Calculated properties

At the rev-vdW-DF2//r²SCAN+rVV10 level, the reaction [C2H3O2]* + Mo(cht)(CO)3 → [C2H3O2]Mo(cht)(CO)2* + CO (Mo(cht)(CO)3 = tricarbonyl(cycloheptatriene)molybdenum) at a full inhibitor layer of acetic acid (bound by AcOH + NH2* → C2H3O2* + NH3; 4.3 per nm²), less one molecule per cell, on amorphous Si3N4 with 4.3 NH2 and 4.3 NH per nm² (1.16 nm² cell) (remark: not checked against measurements; an unconfirmed saddle; its edge-sharing tetrahedra may be unusually reactive; one patch of a glass that a learned potential made; the slab has a lower form) shows a transition-state energy relative to the separated reactants of 0.92 eV and an Ea from the adsorbed state of 1.66 eV.

According to optB88-vdW//r²SCAN+rVV10, the reaction [C2H5O]* + Ru(EtCp)2 → EtCp* + [C2H5O]Ru(EtCp) (Ru(EtCp)2 = bis(ethylcyclopentadienyl)ruthenium) at a full inhibitor layer of ethanol (bound by EtOH → C2H5O* + ½ H2; 5.9 per nm²) on clean Mo(110) (supercell area of 1.54 nm²) (remark: not checked against measurements; a structure isn't fully relaxed; an inhibitor lifts off the surface, over an unknown barrier; from a constrained structure, not a true saddle) has a transition-state energy relative to the separated reactants of 4.82 eV and an Ea from the adsorbed state of 5.66 eV.

At the PBE0-D3(BJ) on r²SCAN+rVV10 geometries level, the reaction Si-C + H2O → Si-OH + H-C of one molecule with one Si-C bond in amorphous SiCN:H with a hydrogen content of 39 at.% (simulation cell Si₃₆N₂₂C₂₈H₅₄) (at one 1.89 Å Si–C bond selected for a low-energy product, attacked Si coordinated by 1 H, 1 N and 2 C, leaving C by 1 H and 3 Si at 90°, 110° and 146° to that bond) (remark: barely checked against measurements; the glass is a bond-switching model; probably about 0.2 eV too low, to judge by coupled cluster on molecules) shows an energy of the activated complex relative to the free gas and the bare glass of 1.47 eV and a barrier height from the molecule's lowest-energy configuration adjacent to the bond of 1.86 eV.

At the r²SCAN on r²SCAN+rVV10 geometries level, the reaction Si-O + HBr → Si-Br + H-O of one molecule with one Si-O bond in organosilicate glass (SiCOH) with CH3/Si = 1 (Si₂₂C₂₂O₃₃H₆₆ model) (minimum over the sampled bonds of this type) (remark: barely checked against measurements; the glass is a bond-switching model; probably about 0.2 eV too low, to judge by coupled cluster on molecules) shows an energy of the activated complex relative to the free gas and the bare glass of 1.04 eV.

According to optB88-vdW//r²SCAN+rVV10, the reaction HfCp(OMe)3 → Hf(C5H5)(OMe)2* + OMe* (HfCp(OMe)3 = (cyclopentadienyl)trimethoxohafnium) at a full inhibitor layer of (dimethylamino)trimethylsilane (bound by SiMe3(NMe2) → SiC5H14N* + ½ H2; 1.9 per nm²) on clean Ru(0001) (supercell area of 1.57 nm²) (remark: not checked against measurements; from a constrained structure, not a true saddle; the inhibitors move aside, over an unknown barrier) has a transition-state energy relative to the separated reactants of -0.18 eV and a shift of the transition-state energy by the inhibitor, inhibited less uninhibited surface, each at its best site of 1.75 eV.

At the rev-vdW-DF2//r²SCAN+rVV10 level, the reaction RuO4 → RuO3* + O* (dissociative adsorption) on bare Pt(111) (1.07 nm² cell) (remark: r2SCAN+rVV10 missed its lab check on barriers; its electronic state is in doubt) shows a transition-state energy relative to the separated reactants of -1.13 eV and a backward reaction barrier of 0.50 eV.

According to optB88-vdW//r²SCAN+rVV10, the reaction [C2H5S]* + HfCl4 → Cl* + [C2H5S]HfCl3 at a full inhibitor layer of ethanethiol (bound by EtSH + OH* → C2H5S* + H2O; 3.3 per nm²) on amorphous HfO₂ with 6.7 OH/nm² (supercell area of 1.19 nm²) (remark: not checked against measurements; from a constrained structure, not a true saddle; one patch of a glass that a learned potential made; the constraint may raise the top; the products lie above the transition state) has a transition-state energy relative to the separated reactants of -0.53 eV.

According to r²SCAN+rVV10, the reaction HfCp(NMe2)3 → Hf(C5H5)(NMe2)2* + NMe2* (HfCp(NMe2)3 = (cyclopentadienyl)tris(dimethylamido)hafnium) at a full inhibitor layer of hexanethiol (bound by HexSH → C6H13S* + ½ H2; 6.1 per nm²) on clean Cu(111) (supercell area of 1.48 nm²) (remark: not checked against measurements; a surface atom is drawn up, over an unknown barrier; from a constrained structure, not a true saddle; its electronic state is in doubt) has a transition-state energy relative to the separated reactants of 3.80 eV, an Ea from the adsorbed state of 4.30 eV and a shift of the transition-state energy by the inhibitor, inhibited less uninhibited surface, each at its best site of 4.57 eV.

According to optB88-vdW//r²SCAN+rVV10, the reaction [CH3O]* + Ru(tmm)(CO)3 → [CH3O]Ru(tmm)(CO)2* + CO (Ru(tmm)(CO)3 = tricarbonyl(trimethylenemethane)ruthenium) at a full inhibitor layer of trimethoxy(propyl)silane (bound by Si(nPr)(OMe)3 → SiC5H13O2* + CH3O*; 1.7 per nm²) on bare TiN(100) surface (supercell area of 1.78 nm²) (remark: not checked against measurements; from a constrained structure, not a true saddle; the constraint may raise the top) has a transition-state energy relative to the separated reactants of 1.74 eV.

According to rev-vdW-DF2//r²SCAN+rVV10, the reaction [C3H4F3S]* + MoO2Cl2 → Cl* + [C3H4F3S]MoO2Cl at a full inhibitor layer of CF3C2H4SH (bound by CF3C2H4SH + OH* → C3H4SF3* + H2O; 2.7 per nm²), less one molecule per cell, on amorphous Al₂O₃ with 7.2 OH/nm² (supercell area of 1.11 nm²) (remark: not checked against measurements; an unconfirmed saddle; one patch of a glass that a learned potential made; other bonds change too; the slab has a lower form) has a transition-state energy relative to the separated reactants of -0.90 eV and an Ea from the adsorbed state of 0.26 eV.

At the HSE06-D3(BJ)//r²SCAN+rVV10 level, the reaction O-H* + Ru(acac)2(CO)2 → O-Ru(acac)(CO)2* + Hacac (Ru(acac)2(CO)2 = bis(acetylacetonato)dicarbonylruthenium) at a full inhibitor layer of (dimethylamino)trimethylsilane (bound by SiMe3(NMe2) + H* → SiC3H9* + C2H7N; 0.7 per nm²) on methyl-functionalized amorphous SiO₂ (model of SiOCH) with 2.8 Si-CH₃/nm² and 1.4 OH/nm² (supercell area of 1.45 nm²) (remark: not checked against measurements; from a constrained structure, not a true saddle; one patch of a glass that a learned potential made; the slab may have a lower form; the top may be a constrained point on the way into the layer) shows a transition-state energy relative to the separated reactants of 1.19 eV and a shift of the transition-state energy by the inhibitor, inhibited less uninhibited surface, each at its best site of 1.13 eV.

According to HSE06-D3(BJ)//r²SCAN+rVV10, the reaction O-H* + HfCl4 → O-HfCl3* + HCl (first ligand exchange) on hydroxylated monoclinic ZrO₂(1̄11) with 4.5 bridging OH/nm² (surface supercell of 1.33 nm²) (remark: r2SCAN+rVV10 missed its lab check on barriers) has a transition-state energy relative to the separated reactants of -2.65 eV, a reverse barrier height with respect to an intermediate of 1.03 eV and an energetic span of the reaction path, desorption included (largest rise from any state to a later one) of 1.38 eV.